When the 119Sn Mössbauer spectrum of La2Pd4AlSn3 (space group P-4m2, no. 115) is calculated with r2SCAN meta-GGA, the mean isomer shift against CaSnO3 or SnO2 is 1.69 mm/s.

When the 119Sn Mössbauer spectrum of Sn3BiAs4 (space group Cmmm, no. 65) is calculated with r2SCAN+rVV10, the mean isomer shift against CaSnO3 or SnO2 is 2.52 mm/s.

When the 119Sn Mössbauer spectrum of Sn3TeSe6 (space group P21/m, no. 11) is calculated with r2SCAN+rVV10, the mean isomer shift against CaSnO3 or SnO2 is 2.79 mm/s.

When the 119Sn Mössbauer spectrum of Ba3InSn8 (space group P3m1, no. 156) is calculated with r2SCAN meta-GGA, the mean isomer shift against CaSnO3 or SnO2 is 2.47 mm/s.